Computed values

r2SCAN+rVV10 run on (100) silicon with a 2×1 dimer reconstruction and every dimer atom singly H-terminated, etch step (*Si)2(*SiH)SiF + HF(g) → (*Si)2SiF2 + *SiH2 (HF breaking the Si-Si dimer bond; biaxially strained by +2%), 1.23 nm² cell finished: zero-point energy term ΔZPE in the reaction barrier from the adsorbed state = -0.10 eV, ZPE(TS) − ZPE(separated reactants) = -0.03 eV, ΔZPE for reactant adsorption = 0.07 eV, zero-point term in the energy of reaction, referenced to the separated reactants = 0.03 eV